DFT-r2SCAN run on amorphous InGaZnO₄ cooled from the melt at 3 K/ps, In atom (bonded to 5 O at 2.08 to 2.18 Å), undefected host, quenched structure no. 8 (remark: such values missed their lab check, which had only other elements; a learned potential made the glass) finished: quadrupole coupling C_Q of ¹¹⁵In = 216 MHz, field-gradient asymmetry η = 0.57